DFT results

TlSbO₂ (space group Pbcm), gap: G0W0, wavelength: 248, period: 100, width: 30, height: 150 | r²SCAN with the gap of G₀W₀@r²SCAN, with independent particles | film's refractive index n at 248 nm 3.19 | film's extinction coefficient k at 248 nm 0.86
YWB₄ (space group Pbam), gap: G0W0, wavelength: 248, period: 100, width: 30, height: 150 | r²SCAN with the gap of G₀W₀@r²SCAN, with independent particles | film's refractive index n at 248 nm 2.65 | film's extinction coefficient k at 248 nm 2.03
pyrochlore Bi₂Ir₂O₇, gap: HSE06, wavelength: 248, period: 100, width: 30, height: 150 | r²SCAN, with independent particles | film's refractive index n at 248 nm 2.76 | film's extinction coefficient k at 248 nm 1.44